DFT results

Crystal & Symmetry & Functional & Result \\
\hline
Mn$_{2}$S$_{4}$Zr & P4$_{1}$22 & r²SCAN+rVV10 & largest atom-resolved magnetic moment 4.26 μ_B; magnetization 0.00 T; energy of the lowest non-ferromagnetic order relative to the ferromagnetic state -103.1 meV per magnetic atom \\
Ba$_{3}$La$_{2}$Sb$_{4}$ & Pnma & r²SCAN & formation energy per atom -1.31 eV per atom \\
Ag$_{2}$BiGeO$_{5}$ & P2$_{1}$/c & r²SCAN+rVV10 & calculated density 7.28 g/cm³; formation energy ΔE$_{cp}$ relative to the most competing phases 75 meV per atom; cohesive energy of the solid 4.04 eV per atom \\
FeNb$_{2}$ & P4$_{2}$/mnm & r²SCAN & formation energy ΔE$_{cp}$ relative to the most competing phases 35 meV per atom; DOS at E$_{F}$ 0.97 per eV per atom \\